DFT results

Ca3Mg7Pt4 [C2/m], neutral Mg vacancy
functional: DFT (r2SCAN)
total magnetic moment change ΔM upon vacancy formation: 0.00 μ_B

Cu23Sn6 [Fm-3m], (311) surface
functional: DFT (r2SCAN)
surface energy σ: 1.20 J/m^2

Al3CHf5 [P63/mcm]
functional: r2SCAN+rVV10
ΔE_f: -0.53 eV per atom

Ba5Hf4S13 [I4/mmm]
functional: hybrid DFT (HSE06)
calculated smallest direct band-gap energy E_g,dir: 1.77 eV